r²SCAN-D4//PBE0-D3(BJ) gives the gas-phase reaction TeHPh → TeH + Ph (remark: not checked against measurements; spin-orbit coupling is treated only roughly) a bond dissociation enthalpy at 298 K of 240.3 kJ/mol. r²SCAN ΔSCF on r²SCAN+rVV10 geometries predicts that an O atom (bonded to O and Si of the surface) of reacted atomic O (turned into HO2 (with OH from the slab, on Si)) on 4H-SiC(0001) surface functionalized with one OH at each top-layer Si site (adsorbed at an areal density of 1.02/nm²) (remark: not checked against measurements; an idealized termination; other products may be lower; less sure, as electrons probably drifted into a level that the hole pulls down) has a core-level O 1s binding-energy shift (relative to O bonded to 2 H in gaseous H2O) of -2.37 eV and a final-state (screening) part of the O 1s shift (relative to O bonded to 2 H in gaseous H2O) of -3.68 eV. transition-state theory on optB88-vdW//r²SCAN+rVV10 (no better than guessing on published processes) predicts that the initial uptake of bis(ethylcyclopentadienyl)ruthenium after the inhibitor 3-hexyne (100 Pa; a full layer wherever it stays) on bare Ru(0001) versus amorphous Al2O3 with 7.2 OH per nm² (precursor at 10 Pa) (remark: r2SCAN+rVV10 missed its lab check on sticking probabilities; first steps on ideal surfaces, not a film's selectivity; one patch of a glass that a learned potential made; the limits are for a further step that takes 1 s or no time; the slab has a lower form; this approach missed its lab check on selectivity; uptake on Ru(0001) is rough) has a lower limit of log10 of the uptake rate on Ru(0001) over that on Al2O3 (150 °C) of -17.2 and a upper limit of log10 of the uptake rate on Ru(0001) over that on Al2O3 (150 °C) of -3.1. B3LYP-D4/C-PCM predicts that the second transition state in the aqueous cleavage of the Al-O bond of Al(OH)2(H2O)-OSi(OH)3 (a cluster model of a silicate of Al) by HBr (3 further explicit waters, etchant at 1 mol/L, its parts already together, a path on which the metal first binds the new group; at this point: Al-O breaks) has a Al-O distance (bond to the leaving group) of 2.499 Å and a magnitude of the imaginary frequency of 86 cm-1. B2GP-PLYP-D3(BJ)//ωB97X-D3(BJ) gives gaseous NbCl3 (name: niobium trichloride) (remark: not checked against measurements) a vertical ionization energy of 8.11 eV, an adiabatic ionization energy of 7.90 eV, a vertical electron affinity of 1.74 eV, an adiabatic electron affinity of 2.05 eV and an anion vertical detachment energy of 2.35 eV. r²SCAN predicts that P on the Al site in sapphire (aluminum(III) oxide) (total magnetic moment 1 μB for q = -1 and 0 μB for q = -2) (remark: such barriers missed their lab check, and real ones can be far lower) has a classical capture barrier from the configuration-coordinate curves (electron capture at charge -1) of 0.00 eV, a Marcus capture barrier (electron capture at charge -1) of 0.00 eV and a Marcus capture barrier (hole capture at charge -2) of 1.99 eV. r²SCAN predicts that F on O's site in a stack of amorphous HfO2 between TiN(001) electrodes (8.5 Å from the electrode's outer plane at interface 1, in the amorphous HfO2, at a site bonded to 3 Hf, 8.6×10¹³ per cm²) (remark: one site in one model) has a charge state at the electrode's Fermi level of 1 e, a number of Bader electrons that the electrode gains from the defect of 0.41, a Bader charge of the F atom of -0.82 e and a length of the F atom's shortest bond, to Hf of 2.18 Å. ωB97M-V//r²SCAN+rVV10 gives the reaction O-H* + SiMe3(NMe2) → O-SiMe3* + HNMe2 (first ligand exchange) on dried amorphous SiO2, with strained, exposed Si and 1.4 free OH per nm² (1.45 nm² cell) (remark: r2SCAN+rVV10 missed its lab check on barriers; one patch of a glass that a learned potential made) a transition-state energy (relative to the separated reactants) of -0.50 eV and a reverse barrier (from the adsorbed products) of 1.08 eV.